Simulation summary

compound & symmetry & functional & result \\
\hline
CaMgFeH$_{6}$ & P-3m1, no. 164 & DFT-PBE & atomic volume 9 Å³ per atom \\
Cs$_{3}$AsCl$_{6}$ & Fm-3m, no. 225 & r2SCAN+rVV10 & magnetic moment 0.0 μ_B/atom \\
CsKV$_{2}$Cl$_{6}$ & P6$_{3}$/mmc, no. 194 & r2SCAN+rVV10 & magnetic moment 0.0 μ_B/atom \\
GaTeCl & Pnnm, no. 58 & r2SCAN+rVV10 & bulk modulus B$_{0}$ 22 GPa \\
half-Heusler LuPtSb & F-43m, no. 216 & r2SCAN+rVV10 & E$_{form}$ -1.3 eV/atom \\
AsS$_{2}$BrF$_{6}$ & P1, no. 1 & hybrid DFT (HSE06) & calculated VBM–CBM gap 2.4 eV \\
CuAu$_{7}$ & R3m, no. 160 & DFT (r2SCAN) & E$_{form}$ 0.0 eV/atom \\
Bi4Al3I13 & Cm & r2SCAN+D4 & E$_{form}$ -0.6 eV/atom \\
alpha-Cs$_{3}$Sb$_{2}$Cl$_{9}$ & P-3m1, no. 164 & DFT-PBE & crystal density 3.16 g/cm³; formation energy with respect to competing phases -73 meV atom⁻¹; atomization energy per atom 2.93 eV/atom \\
K$_{2}$O$_{3}$(ClO$_{4}$) & Pmn2$_{1}$, no. 31 & DFT-PBEsol & E$_{form}$ -0.7 eV/atom \\
Na$_{4}$IrO$_{4}$ & I4/m, no. 87 & r2SCAN+rVV10 & crystal density 4.96 g/cm³; formation energy with respect to competing phases -23 meV atom⁻¹; atomization energy per atom 4.07 eV/atom \\
ThMn$_{2}$Al$_{3}$ & P6/mmm, no. 191 & DFT (r2SCAN) & atomic volume 18 Å³ per atom \\